Computed values

hexagonal nickel diselenide [P63mc] by LDA → K0 70 GPa